rev-vdW-DF2 predicts that the band of the rock of NH2 bonded to Hf and Si (2 modes per cell) at the reacting site after the step N-H* + Hf(NEtMe)4 → N-Hf(NEtMe)3* + HNEtMe on NH2-terminated α-cristobalite SiO2(101) (4.9 NH2/nm²) (slab model with a cell area of 1.6 nm²) (remark: not checked against measurements; one of several forms of this termination; the product may have lower forms; less sure, as it couples to atoms that were held) has an integrated IR absorption intensity per cell, polarised along the surface normal of 3.2 km/mol.